First-principles data

- Ga$_3$CdY$_2$Ge (space group Cmcm): DFT-r2SCAN theoretical density 6.46 g/cm3, energy above the lowest-energy combination of other phases 48 meV/atom, cohesive energy per atom 3.71 eV atom⁻¹, N(E$_F$) 0.30 per eV per atom
- Nb$_3$LiO$_6$ (space group P6$_3$/mcm): DFT-r2SCAN theoretical density 5.32 g/cm3, energy above the lowest-energy combination of other phases 137 meV/atom, cohesive energy per atom 6.37 eV atom⁻¹
- LaNbO$_4$ (lanthanum orthoniobate) (space group Pbcn): r2SCAN+rVV10 theoretical density 5.67 g/cm3, cohesive energy per atom 7.18 eV atom⁻¹ [experimental value: LaNbO4 (monoclinic, C2/c): density 5.906 g/cm³ (powder, X-ray density, XRD unit cell)]
- AcAu (space group Cmcm): DFT-r2SCAN theoretical density 11.49 g/cm3, cohesive energy per atom 4.37 eV atom⁻¹, N(E$_F$) 0.606 per eV per atom
- Pt$_2$Ca$_5$ (space group R$\bar{3}$m): DFT-r2SCAN theoretical density 4.11 g/cm3, energy above the lowest-energy combination of other phases 182 meV/atom, cohesive energy per atom 3.67 eV atom⁻¹, N(E$_F$) 0.47 per eV per atom
- GaGe$_2$Bi (space group I$\bar{4}$2d): r2SCAN+rVV10 theoretical density 6.48 g/cm3, energy above the lowest-energy combination of other phases 107 meV/atom, cohesive energy per atom 3.31 eV atom⁻¹, N(E$_F$) 0.07 per eV per atom
- Zn$_8$CdCu$_{15}$BiGe$_7$S$_{32}$ (space group P$\bar{4}$): r2SCANh theoretical density 4.52 g/cm3, energy above the lowest-energy combination of other phases 24 meV/atom
- HfSc$_8$B$_{12}$N$_2$F (space group R3m): DFT-PBEsol theoretical density 4.74 g/cm3, energy above the lowest-energy combination of other phases 25 meV/atom, N(E$_F$) 0.28 per eV per atom
- Pt$_4$RuNi (space group P3m1): DFT-r2SCAN theoretical density 18.06 g/cm3, energy above the lowest-energy combination of other phases 58 meV/atom, cohesive energy per atom 5.63 eV atom⁻¹, N(E$_F$) 1.01 per eV per atom
- Be$_3$ZnTe$_4$ (space group P3m1): r2SCAN+rVV10 theoretical density 5.25 g/cm3, energy above the lowest-energy combination of other phases 29 meV/atom, cohesive energy per atom 3.37 eV atom⁻¹
- ScPd5Si (space group P4/mmm): DFT-r2SCAN theoretical density 9.29 g/cm3, energy above the lowest-energy combination of other phases -43 meV/atom, cohesive energy per atom 5.01 eV atom⁻¹, N(E$_F$) 0.16 per eV per atom
- AlScTh (space group P4mm): DFT-r2SCAN theoretical density 7.00 g/cm3, energy above the lowest-energy combination of other phases 73 meV/atom, cohesive energy per atom 4.77 eV atom⁻¹, N(E$_F$) 0.89 per eV per atom
- TaIrPd2 (space group I4/mmm): DFT-r2SCAN theoretical density 16.09 g/cm3, energy above the lowest-energy combination of other phases 140 meV/atom, cohesive energy per atom 6.25 eV atom⁻¹, N(E$_F$) 0.48 per eV per atom
- ordered TiGe$_{0.25}$Si$_{0.75}$ (space group P2$_1$/m): DFT-r2SCAN theoretical density 4.81 g/cm3, energy above the lowest-energy combination of other phases 14 meV/atom, cohesive energy per atom 5.33 eV atom⁻¹, N(E$_F$) 0.23 per eV per atom
- AgS$_2$ (space group P2$_1$/c): r2SCAN+rVV10 theoretical density 4.63 g/cm3, energy above the lowest-energy combination of other phases 130 meV/atom, cohesive energy per atom 3.07 eV atom⁻¹
- ordered Cs$_{0.5}$Rb$_{0.5}$Sc$_2$Hf$_3$N$_6$ (space group P2/m): DFT-r2SCAN theoretical density 8.64 g/cm3, energy above the lowest-energy combination of other phases 28 meV/atom, cohesive energy per atom 6.54 eV atom⁻¹, N(E$_F$) 0.10 per eV per atom